* VAlBi (P3_112): WC net magnetization 0.21 μB per atom
* PbSn3O4 (Amm2), sheet, 1 layer: PBE+D3(BJ) (remark: doubtful) VBM depth below vacuum 5.29 eV
* ordered AlSb0.5P0.5 (P-4m2), Al_Sb^{×} center, 32-atom supercell, referenced to the pure elements: revTPSS (remark: doubtful: it includes the strain energy of another functional's geometry) formation energy E_f 2.54 eV
* LuAl3 (P6_3/mmc): r2SCAN+SOC density of states within about 0.4 eV of the Fermi energy 0.328 states/eV per atom